Computed values

α-cristobalite SiO2(101) with 4.9 single silanols per nm², band of the bend of OH bonded to Hf and Si (one mode per cell) at the reacting site after the step Hf-O-H* + GaMe3 → Hf-O-GaMe2* + CH4 (earlier: HfCl4 binds at O-H and loses Cl as HCl, then H2O replaces the grafted group's Cl with OH, releasing HCl (three times)), 1.6 nm² cell by GGA-PBEsol (remark: not checked against measurements; the product may have lower forms) → infrared intensity (per cell, field normal to the surface) 20 km/mol
hydroxylated α-Al2O3(0001), with 15.3 bridging OH per nm², band of the O-H stretch of OH bonded to two Al (the higher in wavenumber of 2 such; 2 modes per cell) at the reacting site before the step O-H* + HfBr4 → O-HfBr3* + HBr, 1.4 nm² cell by rev-vdW-DF2 (remark: not checked against measurements) → infrared intensity (per cell, field normal to the surface) 20 km/mol
hydroxylated (-111) face of monoclinic-phase HfO2 with singly coordinated OH at 2.3 nm⁻² and bridging OH at 2.3 nm⁻², band of the bend of OH bonded to Hf (one mode per cell) at the reacting site before the step O-H* + TaCl5 → O-TaCl4* + HCl, cell area 1.3 nm² by rev-vdW-DF2 (remark: not checked against measurements) → infrared intensity (per cell, field normal to the surface) 20 km/mol
clean (111) surface of rhodium, band of the symmetric C-H stretch of CH3 bonded to Al (one mode per cell) at the reacting site before the step Cl* + AlMe2* → AlMe2Cl (earlier: AlMe2Cl monomer dissociates at its bond to Cl), cell area 1.0 nm² by rev-vdW-DF2 (remark: not checked against measurements) → infrared intensity (per cell, field normal to the surface) 5.6 km/mol
bare β-Si3N4(0001), band of the rock of CH3 bonded to C (mixed with the rock of CH2 bonded to C and N; the 3rd highest in wavenumber of 3 such; one mode per cell) at the reacting site after the step Hf(NEtMe)4 → Hf(NEtMe)3* + NEtMe*, 1.5 nm² cell by rev-vdW-DF2 (remark: not checked against measurements; the product may have lower forms) → infrared intensity (per cell, field normal to the surface) 0.0 km/mol
Si(100)-(2×1)-H phase with all dimers doubly occupied as H–Si–Si–H, band of the Si-Cl stretch of Cl bonded to Si (one mode per cell) at the reacting site after the step Si-H* + HfCl4 → Si-Cl* + HfHCl3, cell area 1.2 nm² by r2SCAN+rVV10 (remark: not checked against measurements; the product may have lower forms) → infrared intensity (per cell, field normal to the surface) 26 km/mol
amorphous InGaZnO4 with 6.9 OH per nm², band of the O-H stretch of OH bonded to Ga and In (one mode per cell) at the reacting site before the step O-H* + WF6 → O-WF5* + HF, 1.2 nm² cell by r2SCAN+rVV10 (remark: not checked against measurements; one small patch, and a learned potential made the glass) → infrared intensity (per cell, field normal to the surface) 14 km/mol
bare Ir(111), band of the skeletal bend at Si bonded to three F and Ir (the lower in wavenumber of 2 such; 2 modes per cell) at the reacting site before the step F* + SiF3* → SiF4 (earlier: SiF4 dissociates at its bond to F), 1.0 nm² cell by rev-vdW-DF2 (remark: not checked against measurements) → infrared intensity (per cell, field normal to the surface) 0.0 km/mol